Calculated properties

With r²SCAN, we obtain for the ThRhGa(11-21) surface (space group P-62m) (2 Rh termination above 2 Th) a work function of 3.4 eV.
Calculations on the (111) surface of half-Heusler VRuSb (space group F-43m) (ending in Sb over Ru) with r²SCAN yield a work function of 4.7 eV.
With r²SCAN, we obtain for the La$_5$Ge$_3$(0001) surface (space group P6$_3$/mcm) (2 La termination above La$_3$Ge$_3$) a work function of 2.1 eV.
Calculations on the Ba$_2$Pd$_4$AgSb$_3$(0 0 1) surface (space group P-4m2) (Pd termination above AgSb) with r²SCAN yield a work function of 4.5 eV.
Calculations on the C$_{12}$H$_{24}$MgO$_2$(1 1 1) surface (space group P-1) (H (out of H$_6$C$_3$) termination above H, H$_2$C (out of H$_8$C$_5$), H$_6$C$_4$ (out of H$_8$C$_5$), H, H$_5$C$_3$ (out of H$_6$C$_3$) and HO) with r²SCAN+rVV10 yield a work function of 1.4 eV.
Calculations on the (0 1 0) surface plane of RuN$_2$ (ruthenium dinitride) (space group Pnnm) (N termination above Ru) with r²SCAN yield a work function of 4.2 eV.
Calculations on the UPdGa(10-10) surface (space group P-62m) (UPdGa termination above Ga) with r²SCAN yield a work function of 3.2 eV.
With r²SCAN, we obtain for the antiperovskite Mn$_3$IrN(1 1 1) surface (space group Pm-3m) (a half-occupied layer of N termination above Mn$_3$Ir) a work function of 4.9 eV.
Calculations on the (0001) surface of CrN (space group P-6m2) (ending in half a plane of N over Cr) with r²SCAN yield a work function of 6.0 eV.
With r²SCAN, we obtain for the YCu$_4$In(1 1 1) surface (space group F-43m) (In termination above Cu) a work function of 4.7 eV.
Calculations on the NaCl-type zirconium monoarsenide(1 1 1) surface (a half-occupied layer of Zr termination above As) with r²SCAN yield a work function of 2.9 eV.
Calculations on the R-phase Mg$_{23}$Al$_{30}$(01-12) surface (Mg (out of MgAl) termination above MgAl and Al) with r²SCAN yield a work function of 3.8 eV.
Calculations on the (010) surface of NiBi (space group Cmcm) (ending in Bi over Ni) with r²SCAN yield a work function of 4.1 eV.
In the lab, SiC (phase not stated) shows a work function of 3.5 eV (apparent (Richardson) work function, thermionic emission). With r²SCAN, we obtain for the 21R-silicon carbide(01-12) surface (space group R3m) (C termination above Si and C) a work function of 5.0 eV.
Calculations on the (101) surface of La2Te (space group I4/mmm) (ending in half a plane of La over La and La) with r²SCAN+rVV10 yield a work function of 2.9 eV.
With r²SCAN, we obtain for the (010) surface of Sc6Se2S (space group P21/c) (ending in half a plane of Sc over Se) a work function of 3.2 eV.
Calculations on the MnCoGa$_2$(0 0 1) surface (space group P4/mmm) (Mn termination above Ga) with r²SCAN yield a work function of 3.6 eV.
With r²SCAN, we obtain for the (210) surface of TiVP (space group Pnma) (ending in P over Ti) a work function of 4.2 eV.
With r²SCAN, we obtain for the CoGaAl$_2$(0 0 1) surface (space group Cmcm) (Al termination above CoGa) a work function of 4.1 eV.
Calculations on the (101) surface of BaZnGa2Si (space group Imm2) (ending in Zn over Ga) with r²SCAN yield a work function of 4.3 eV.
Calculations on the AlTi$_7$N$_8$(3 1 1) surface (space group Fm-3m) (4 N termination above 4 Ti) with r²SCAN yield a work function of 4.4 eV.
With r²SCAN+rVV10, we obtain for the anti-Th3P4-type Y$_4$Sb$_3$(1 1 0) surface (Sb termination above Y) a work function of 3.9 eV.
Calculations on the YbPd$_2$Si$_2$(0 0 1) surface (space group I4/mmm) (a half-occupied layer of Yb termination above Si) with r²SCAN yield a work function of 2.8 eV.
With r²SCAN, we obtain for the Nb$_7$B$_6$C$_3$(0 1 0) surface (space group Cmmm) (NbC termination above Nb) a work function of 3.9 eV.